First-principles data

Compound  Space group  Theory  Result  experiment
PtO4  C2/m  HSE  maximum absolute local magnetic moment on O (atomic-sphere integration) 0.56 μ_B  -
C3H5F5N2O2V2  P2_1  HSE  maximum absolute local magnetic moment on V (atomic-sphere integration) 0.73 μ_B; maximum absolute local magnetic moment on O (atomic-sphere integration) 0.12 μ_B  -
WTl2Br4Cl2  C2/m  HSE  maximum absolute local magnetic moment on W (atomic-sphere integration) 1.20 μ_B  -
CuFe2P3O12  R-3c  HSE  maximum absolute local magnetic moment on Fe (atomic-sphere integration) 4.00 μ_B; maximum absolute local magnetic moment on Cu (atomic-sphere integration) 1.03 μ_B  -
RhCoLa2O6  P2_1/c  HSE  maximum absolute local magnetic moment on Co (atomic-sphere integration) 2.62 μ_B; maximum absolute local magnetic moment on Rh (atomic-sphere integration) 0.61 μ_B; maximum absolute local magnetic moment on O (atomic-sphere integration) 0.12 μ_B  -
MnLi4OF5  C2/m  HSE  maximum absolute local magnetic moment on Mn (atomic-sphere integration) 3.24 μ_B  -
Mn3La2CaO9  P-3c1  HSE  maximum absolute local magnetic moment on Mn (atomic-sphere integration) 3.33 μ_B  -
Fe2Cs6O5  C2/m  HSE  maximum absolute local magnetic moment on Fe (atomic-sphere integration) 3.25 μ_B; maximum absolute local magnetic moment on O (atomic-sphere integration) 0.13 μ_B  -
Mn8MgSi10O30  P1  HSE  maximum absolute local magnetic moment on Mn (atomic-sphere integration) 4.28 μ_B  -
VAl4O7  Cmcm  HSE  maximum absolute local magnetic moment on V (atomic-sphere integration) 2.27 μ_B  -
Ni5(PO4)4  P-1  HSE  maximum absolute local magnetic moment on Ni (atomic-sphere integration) 1.73 μ_B; maximum absolute local magnetic moment on O (atomic-sphere integration) 0.14 μ_B  -
inverse weberite ZnFeF5·2H2O  -  HSE  maximum absolute local magnetic moment on Fe (atomic-sphere integration) 4.12 μ_B  ZnFeF5(H2O)2 (phase not stated): ordered moment = 3.78 μB (for Fe, 1.5 K, Fe3+, neutron powder diffraction)
alluaudite Na2MnFe2P3O12  -  HSE  maximum absolute local magnetic moment on Mn (atomic-sphere integration) 4.31 μ_B; maximum absolute local magnetic moment on Fe (atomic-sphere integration) 3.78 μ_B  -
FeTlBr5  P-1  HSE  maximum absolute local magnetic moment on Fe (atomic-sphere integration) 3.91 μ_B; maximum absolute local magnetic moment on Br (atomic-sphere integration) 0.15 μ_B  -
AuCu2Tl2Br6  P-1  HSE  maximum absolute local magnetic moment on Au (atomic-sphere integration) 0.31 μ_B  -
Am2Mn2O7  Fd-3m  HSE  maximum absolute local magnetic moment on Am (atomic-sphere integration) 5.19 μ_B; maximum absolute local magnetic moment on Mn (atomic-sphere integration) 2.96 μ_B  -